We ran PBEsol on a substitutional arsenic impurity at the germanium site (As_Ge) in ordered Si₀.₅Ge₀.₅ (space group Imm2) (under -1% of biaxial strain in the (001) plane ({100} on the underlying tetragonal axes), 1 in 16) and found that its theoretical gap between filled and empty levels is 0.000 eV.

When ordered Cd₀.₅Hg₀.₅Se (space group Pmn2₁) is calculated with PBEsol, the theoretical gap between filled and empty levels is 0.000 eV.

We ran r²SCAN+D3(BJ) on a substitutional tellurium impurity at the antimony site (Te_Sb) (site 3 of 4) in KAlSb₄ (space group Pnma) (3.12% Te) and found that its theoretical gap between filled and empty levels is 0.000 eV.

When a substitutional niobium impurity at the molybdenum site (Nb_Mo) in TiMoSeTe₃ (space group P3m1) (1 in 4) is calculated with LDA, the theoretical gap between filled and empty levels is 0.000 eV.

When a neutral vacancy on the cadmium sublattice (V_Cd) in alpha-cadmium diphosphide (24-atom cell) is calculated with r2SCAN, the theoretical gap between filled and empty levels is 0.000 eV.

We ran B3LYP+D3(BJ)-ATM on a substitutional nitrogen impurity at the oxygen site (N_O) (site 3 of 3) in tantala (Ta₂O₅) (space group Cmmm) (under +0.8% of biaxial strain in the (001) plane, 10% N) and found that its theoretical gap between filled and empty levels is 2.822 eV, its net spin moment of the cell is 1 μB and its largest spin moment on one atom is 0.579 μB.

When C substituting for N (site 5 of 6) in Ga2AlN3 (space group P3m1) (16.7% C) is calculated with PBE0, the theoretical gap between filled and empty levels is 0.000 eV.

We ran PBE on Al substituting for Sn in Co3InSnS2 (space group R-3m) (1 in 4) and found that its theoretical gap between filled and empty levels is 0.000 eV.